First-principles data

formula & symmetry & case & measured & method & remark & result \\
\hline
CdSnSCl2 & Cmcm & - & CdSnSCl2 (orthorhombic): density = 4.491 g/cm³ (calculated from X-ray cell) & r2SCAN+rVV10 & - & a 3.983 Å; lattice parameter b 12.95 Å; unit cell dimension c 9.547 Å; mass per unit volume 4.506 g cm⁻³; average nearest-neighbor distance 2.639 Å; mean spacing of neighbouring layers 6.475 Å \\
AgBiF4(101) slab & P4/mmm & 13.0 Å film & - & LAK & - & conduction band minimum below the vacuum level 4.06 eV \\
CsHgBrI2(010) slab & P2_1/m & 16.8 Å film & - & SCAN & doubtful: it includes the strain energy of another functional's geometry & surface energy σ 0.08 J/m² \\
LaCrP2O8 & P-3 & neutral oxygen monovacancy (3-fold site), 36-atom cell & - & PBEsol+DMFT & - & largest persistent d-electron local moment in the paramagnet 3.035 μB; largest instantaneous d-electron local moment 3.188 μB \\
InAl3GaSb5 & Cm & - & - & GW (G0W0 from r2SCAN) & doubtful & absorption index k at 589 nm 0.210 \\
MgIn2Se4 & P-42m & Sb substituting for Se, 1 in 16 & - & r2SCAN50 & - & calculated widest gap in the density of states around EF 3.770 eV; calculated energy gap between occupied and unoccupied states 3.770 eV; cell spin magnetic moment 1 μB; max. atomic spin moment ms 0.564 μB \\
Ti3TaGa2C2 & P3m1 & - & - & r2SCAN+SOC & - & DOS near EF (about ±0.2 eV) 0.351 states/eV per atom \\
HfZr7N8 & P-6m2 & C substituting for N (site 2 of 4), 12.5% C & - & r2SCAN+SOC & - & DOS near EF (about ±0.4 eV) 0.249 states/eV per atom \\
PtAu(100) slab & Cmmm & 5.6 Å film & - & LDA & doubtful & DOS near EF (about ±0.2 eV) 0.876 states/eV per atom \\
Cs2NaCrF6 & Fm-3m & neutral cesium monovacancy, 40-atom cell, from the pure elements & - & LDA & doubtful: it includes the strain energy of another functional's geometry & formation enthalpy 4.30 eV \\
Y6C2NTe3(010) slab & C2/m & 5.6 Å film & - & r2SCAN+SOC & doubtful: it includes the strain energy of another functional's geometry & surface energy σ 1.36 J/m² \\
PdRh2Se4 & Fd-3m & ruthenium-for-rhodium substitution, 25% Ru & - & PBEsol & - & DOS near EF (about ±0.4 eV) 0.587 states/eV per atom \\
SrAu2Ge2(110) slab & P4/nmm & 6.7 Å film & - & PBEsol & - & workfunction 3.98 eV \\
Ba3SrAu4 & Im-3m & neutral barium monovacancy, 32-atom cell, from the pure elements & - & HSE06 & doubtful: it includes the strain energy of another functional's geometry & formation enthalpy 1.46 eV \\
Rh4Bi3PS4 & R3 & - & - & r²SCAN & - & E_f -0.51 eV/atom \\
SrAl4O7 & C2/c & Rb substituting for Sr, 1 in 4 & - & r2SCAN+D3(BJ) & - & cell spin magnetic moment 1 μB; max. atomic spin moment ms 0.513 μB \\